| Formula | Space group | System | Method | Result |
|---|---|---|---|---|
| ordered RbBa1.5Sr1.5 | R3m | - | DFT-PBE | density of states within about 0.2 eV of the Fermi energy 1.450 states/eV per atom |
| Li6CSe | P-6m2 | - | DFT-PBEsol | density of states within about 0.2 eV of the Fermi energy 0.107 states/eV per atom |
| Mn3Ir | P63/mmc | under uniaxial strain of +3% in the [1-100] direction | WC | density of states within about 0.2 eV of the Fermi energy 1.091 states/eV per atom |
| SnHgSeTe | Pmm2 | - | WC | density of states within about 0.2 eV of the Fermi energy 0.210 states/eV per atom; Fermi-surface average of v_F 6.677 10⁵ m/s |